Calculations on NaMg2InSeS3 (space group Cm) with PBEsol+SOC (remark: doubtful: it includes the strain energy of another functional's geometry) yield an energy of mixing from NaMg2InSe4 and NaMg2InS4 in the I-42m structure of 1.861 meV/atom.